Zr2CN (P4/mmm, No. 123), +2.25% [100] uniaxial strain by vdW-DF-cx => density of states at the Fermi level 0.247 states/eV per atom, mean Fermi velocity 7.932 10⁵ m/s, energy relative to the unstrained cell 7.965 meV/atom, uniaxial stress, positive in tension 9.013 GPa
LaYPt4Ga4 (P4mm, No. 99), (001) biaxial strain, ε = -1% by r2SCAN (remark: doubtful) => density of states at the Fermi level 0.577 states/eV per atom